First-principles data

With HSE06+D3(BJ), we obtain for Ga2 Mg2 S2 Se3 (space group P-3m1, trigonal) a volume of 20.9 Å³/atom.

Calculations on Hg2 Mg1 Te4 Zn1 (space group R3m, rhombohedral) (R3m ordering, 40% unlike pairs) with GGA-PBEsol yield a volume of 32.6 Å³/atom.